| compound | space group | method | formation enthalpy [eV per atom] |
|---|---|---|---|
| Sn2Zn3Se2Te3 | C2/m | PBEsol | -0.27 |